When interstitial Ni in beta-Ga2O3 (C2/m) is calculated with DD-RSH-CAM (remark: a lower state may be missing; less sure for a partly filled d or f shell; a charge may not be stable; the carriers may be the host's own; the host's gap may be too wide; this method missed its lab check), the E(3+/4+) - E$_{VBM}$ is 0.91 eV and the E$_{CBM}$ - E(3+/4+) is 4.83 eV.
We ran HSE on Al-site Pb in zinc-blende aluminum arsenide (F-43m, cubic) (remark: spin-orbit coupling matters here, and is left out; a lower state may be missing; this method missed its lab check) and found that its E(0/+) - E$_{VBM}$ is 1.60 eV, its E$_{CBM}$ - E(0/+) is 0.49 eV, its E(-/0) - E$_{VBM}$ is 1.95 eV and its E$_{CBM}$ - E(-/0) is 0.14 eV.
We ran HSE on a P interstitial in ordered Sc$_{0.125}$Al$_{0.875}$N (Cm, monoclinic) (ordered phase of the alloy) (remark: a lower state may be missing; the guest may have taken a host atom's site; an unsure finite-size correction; the host's gap may be too narrow; this method missed its lab check) and found that its E(3+/5+) - E$_{VBM}$ is 1.33 eV and its E$_{CBM}$ - E(3+/5+) is 4.05 eV.
We ran HSE on Cd substitutional at the Sn site of freestanding single-layer 1T-SnS$_2$ (remark: one charge is never the lowest in HSE06 (negative U); such values missed their lab check) and found that its E(-/0) - E$_{VBM}$ is 1.84 eV, its E$_{CBM}$ - E(-/0) is 0.68 eV, its vacuum-aligned ε(0/-1) is -5.60 eV, its E(2-/-) - E$_{VBM}$ is 1.81 eV, its E$_{CBM}$ - E(2-/-) is 0.71 eV and its vacuum-aligned ε(-1/-2) is -5.63 eV.
When Ce on In's site in ZnInGaO4 (R3m) is calculated with DD-RSH-CAM (remark: less sure for a partly filled d or f shell; the host's gap may be too wide; not checked against measurements), the E(0/+) - E$_{VBM}$ is 3.83 eV and the E$_{CBM}$ - E(0/+) is 0.63 eV.
We ran DD-r²SCAN on a H interstitial paired with As-site N in zinc-blende gallium arsenide (F-43m, cubic) (global-minimum configuration found for each charge state) and found that its E(0/+) - E$_{VBM}$ is 0.91 eV, its ∂(ε(+1/0) − E$_{VBM}$)/∂P is -15 meV/GPa and its shift per unit pressure of the (+1/0) trap depth measured from the conduction band edge, E$_C$ − E$_T$ is 128 meV/GPa.
We ran r²SCAN on interstitial Si in beta-Si3N4 (P63/m) (net spin 1 μB at charge -3 and 0 μB at charge -4, in a metastable form at charge -4) (remark: an unsure charge correction; this method missed its lab check) and found that its E(4-/3-) - E$_{VBM}$ is 4.95 eV and its E$_{CBM}$ - E(4-/3-) is 0.04 eV.
When In-site Ti in wurtzite indium nitride (P6$_3$mc, hexagonal) is calculated with r²SCAN with HSE06 band edges + a hydrogenic model with r²SCAN's band mass (remark: an unsure finite-size correction; less sure for a partly filled d or f shell; this method missed its lab check), the E(0/+) - E$_{VBM}$ is 0.67 eV and the E$_{CBM}$ - E(0/+) is 0.01 eV.
When Ga-site Zn paired with P-site O in zinc-blende gallium phosphide (F-43m, cubic) (total magnetic moment 0 μB for q = 0 and 1 μB for q = -1) is calculated with HSE (remark: one charge is never the lowest (negative U)), the E(-/0) - E$_{VBM}$ is 2.01 eV and the E$_{CBM}$ - E(-/0) is 0.25 eV.
We ran DD-RSH-CAM on Al-site Pt in α-alumina (remark: spin-orbit coupling matters here, and is left out; less sure for a partly filled d or f shell; the carriers may be the host's own; a charge may not be stable; the host's gap may be too wide) and found that its E(+/2+) - E$_{VBM}$ is 1.12 eV and its E$_{CBM}$ - E(+/2+) is 8.86 eV.
We ran r²SCAN with HSE06 band edges on a C interstitial in ferroelectric lithium tantalate (R3c, rhombohedral) (remark: a lower state may be missing; the host's gap is unsure) and found that its E(2+/4+) - E$_{VBM}$ is 3.55 eV, its E$_{CBM}$ - E(2+/4+) is 1.88 eV, its E(0/2+) - E$_{VBM}$ is 3.83 eV, its E$_{CBM}$ - E(0/2+) is 1.61 eV, its E(-/0) - E$_{VBM}$ is 4.11 eV and its E$_{CBM}$ - E(-/0) is 1.33 eV.
When a Ta interstitial in cubic dysprosium oxide is calculated with DD-RSH-CAM (remark: a lower state may be missing; spin-orbit coupling matters here, and is left out; less sure for a partly filled d or f shell; a charge may not be stable; the host's gap may be too wide; this method missed its lab check), the E(3+/4+) - E$_{VBM}$ is 3.85 eV, the E$_{CBM}$ - E(3+/4+) is 2.89 eV, the E(2+/3+) - E$_{VBM}$ is 4.06 eV and the E$_{CBM}$ - E(2+/3+) is 2.68 eV.
We ran HSE on Al-site Ge in Al$_7$BN$_8$ (Cm, monoclinic) (chemically ordered alloy, 4b site, 4 N neighbors, mean bond length 1.88 Å) (remark: a charge may not be stable; the carriers may be the host's own; the host's gap may be too narrow; this method missed its lab check) and found that its E(2-/-) - E$_{VBM}$ is 5.04 eV and its E$_{CBM}$ - E(2-/-) is 0.01 eV.
We ran r²SCAN+rVV10 + spin-orbit coupling on Cr on Mo's site in free-standing monolayer 2H-MoSe2 (remark: such values missed their lab check) and found that its E(-/0) - E$_{VBM}$ is 1.29 eV, its E$_{CBM}$ - E(-/0) is 0.17 eV, its vacuum-aligned ε(0/-1) is -4.19 eV, its E(2-/-) - E$_{VBM}$ is 2.16 eV, its E$_{CBM}$ - E(2-/-) is -0.70 eV and its vacuum-aligned ε(-1/-2) is -3.32 eV.
We ran HSE on amorphous indium gallium zinc oxide (In:Ga:Zn = 1:3:6 in atomic ratio) with interstitial oxygen (site that at defect charge 0 hosts a peroxo group, with two O–Zn bonds of 1.96 and 1.98 Å from one O and two of 2.01 and 2.07 Å from the other) (remark: a learned potential made the glass; not checked against measurements, and a related check on crystals missed; one site in one model; includes a lasting rearrangement of the glass) and found that its E(2-/0) - E$_{VBM}$ is 1.62 eV.
We ran DD-RSH-CAM on O-site B in cubic yttrium oxide (remark: the host's gap may be too wide) and found that its E(3+/4+) - E$_{VBM}$ is 4.32 eV, its E$_{CBM}$ - E(3+/4+) is 2.76 eV, its E(2+/3+) - E$_{VBM}$ is 4.61 eV, its E$_{CBM}$ - E(2+/3+) is 2.47 eV, its E(0/2+) - E$_{VBM}$ is 5.45 eV and its E$_{CBM}$ - E(0/2+) is 1.63 eV.